Computed values

## Cs4BiSbCl12 (No. 141)
r²SCAN+rVV10 results
average volume per atom: 31.0 Å^3/atom

## ScMoB2 (scandium molybdenum boride) (No. 26)
r2SCAN results
average volume per atom: 11.5 Å^3/atom

## La2IrAuC (lanthanum iridium gold carbide) (No. 123)
r2SCAN results
average volume per atom: 22.3 Å^3/atom

## filled skutterudite PrOs4P12
r2SCAN results
average volume per atom: 15.7 Å^3/atom